DFT results

HSE06 ΔSCF on r2SCAN+rVV10 geometries run on hydroxylated (001) face of anatase-phase TiO₂ bearing 4.7 terminal OH groups per square nanometer, surface Ti atom (bonded to 5 O, and to F of the adsorbate; 1.6 Å below the adsorbate-free surface's top heavy atom; one of 3 alike) beside intact adsorbed HfF4, surface coverage 0.78 nm⁻² (remark: its lab check passed, but had no case like this; the real surface's full reconstruction is left out; less sure for a transition metal in a compound) finished: titanium 2p3/2 core-electron binding energy shift (ΔCEBE) from the same level in the substrate = 0.02 eV